DFT results

Q: What does rev-vdW-DF2 give for Ru(acac) adsorbed on Ru(0001) (acac: acetylacetonate) (remark: this method missed its lab check)?
A: The formation energy referenced to solid Ru and gas-phase CH₄, H₂O and H₂ is 5.11 eV.

Task: estimate the HSE06 result for (O₂)_i in amorphous In–Ga–Zn–O (In:Ga:Zn = 2:1:2) (average over void-adjacent sites, EF = EC, referenced to gas-phase O₂) (remark: a learned potential made the glass; not checked against measurements, and a related check on crystals missed; without dispersion).
Answer: energy of formation for charge state 0 1.20 eV, energy of formation for charge state -1 0.60 eV and energy of formation for charge state -2 0.35 eV

Q: What does r²SCAN give for Al₂O₃/Si(001) interface with a nearby oxygen vacancy (4.3 Å into the amorphous Al2O3 from interface 1, the upper (001) face of Si against Al2O3, at a site bonded to 3 Al, Fermi level at the VBM of Si, against O2 molecules) (remark: one site in one model; includes a wider rearrangement of the stack; not converged with the cell's size; a lower structure may be missing; not checked against measurements)?
A: The formation energy for a defect charge of +2 is 4.24 eV.

Task: estimate the HSE06 result for Si_C near the 4H-SiC(11̄00)/SiO₂ interface (0.2 Å into the amorphous SiO2 from interface 1, at a site bonded to 1 O + 3 Si, Fermi level at the VBM of 4H-SiC, against Si and graphite) (remark: one site in one model; includes a wider rearrangement of the stack; not checked against measurements).
Answer: formation energy for a defect charge of +2 0.29 eV